Computed values

formula, space group, system, theory, remark, result
Sr2RuH6, Fm-3m, "(110) surface, 5.3 Å film", LDA, -, surface energy σ 0.86 J m⁻²
Ta4Mo3, I4/mmm, "neutral Mo vacancy (site 2 of 2), 35-atom cell", r2SCAN, -, average outward displacement of the defect's nearest neighbors -0.038 angstrom; largest atomic shift in the host crystal 0.047 angstrom
Ti2Nb2CN3, P4mm, -, r2SCAN, -, ΔHf -1.40 eV per atom
Hg3As2Cl2, "P-1, No. 2", "selenium at the chlorine position (SeCl), 1-in-10 replacement", r2SCAN+D4+SOC, doubtful: it includes the strain energy of another functional's geometry, substitution energy 1.41 eV
W4O6I5Br3, "P1, No. 1", -, r2SCAN+rVV10, -, cell volume per atom 24.8 Å^3/atom
Pd8SnAs2(100) slab, "P-1, No. 2", d_slab = 13.4 Å, HSE06, -, work function Φ 4.81 eV
PdAuIn2, -, "(110) film, about 12 Å thick, with Ag for the outermost In", HISS, -, calculated energy band gap 0.00 eV
Cs4ClI3, "Cmmm, No. 65", -, evGW0@PBEsol, -, calculated largest Eg near the Fermi energy 6.072 eV; calculated energy of the lowest unoccupied state relative to the highest occupied state 6.072 eV
Al7NAs6, "R3, No. 146", "silicon at the aluminum position (SiAl) (site 1 of 3), 1-in-21 replacement", r2SCAN, -, a 10.21 angstrom; c-axis lattice parameter 9.468 angstrom; average distance from the dopant site to its nearest neighbor 1.849 angstrom; relative change in volume per atom -0.413 %
Ta4Ir5, "I4/mmm, No. 139", "palladium at the iridium position (PdIr) (next to 6 Ir and 6 Ta), 1-in-15 replacement", optPBE-vdW, -, density of states within about 0.4 eV of the Fermi energy 0.703 states/eV per atom
alumina (Al2O3), "Pbcn, No. 60", "palladium at the aluminum position (PdAl), 1-in-16 replacement", vdW-DF, -, calculated energy of the lowest unoccupied state relative to the highest occupied state 0.792 eV
Mo2SSe2Te, -, "antimony at the tellurium position (SbTe) in a sheet, Sb doping level: 12.5%", PBEsol, -, total magnetic moment per cell 1 μ_B; maximum spin magnetic moment on a single atom 0.180 μ_B
LaPdAuAg(11-20) slab, "R3m, No. 160", d_slab = 11.5 Å, r2SCAN, -, work function Φ 3.72 eV
molybdenum monoarsenide (MoAs), "P-6m2, No. 187", -, SevenNet-l3i5 (machine-learned potential), -, cell volume per atom 16.4 Å^3/atom
Zn3S2Se, "Pm, No. 6", "neutral zinc monovacancy (VZn) (site 6 of 6), 24 atoms/cell", HSE06, -, calculated largest Eg near the Fermi energy 2.863 eV; calculated energy of the lowest unoccupied state relative to the highest occupied state 0.000 eV
NbCoGe, Pnma, "(010) surface, 5.6 Å film", r2SCAN+rVV10, -, surface energy σ 2.95 J m⁻²
SnGe2Se2Te(100) slab, "Cmc21, No. 36", d_slab = 8.7 Å, LDA, -, calculated Eg^dir 0.932 eV
RuIrCu2Al8, "P422, No. 89", "neutral iridium monovacancy (VIr), 48-atom simulation cell, with respect to the elemental phases", r2SCAN, -, formation enthalpy 2.59 eV
Zr2VSi2, P4/mbm, "neutral Zr vacancy, 30-atom cell", PBEsol, -, density of states within about 0.4 eV of the Fermi energy 0.768 states/eV per atom
NbTi2Si3C6, "P3m1, No. 156", -, r2SCAN+SOC, -, density of states within about 0.4 eV of the Fermi energy 0.249 states/eV per atom
WCr5, C2/m, "(100) surface, 8.6 Å film", HSE06, -, work function Φ 3.91 eV
Mg2Nb2O7(110) slab, "C2/m, No. 12", d_slab = 15.5 Å, HSEsol, -, calculated Eg^dir 4.699 eV
FeCo2, "P-3m1, No. 164", -, PET-OMat-S (machine-learned potential), -, cell volume per atom 11.3 Å^3/atom
InAl3AsSb3, "Pm, No. 6", -, evGW0@r2SCAN, -, calculated largest Eg near the Fermi energy 0.865 eV; calculated energy of the lowest unoccupied state relative to the highest occupied state 0.865 eV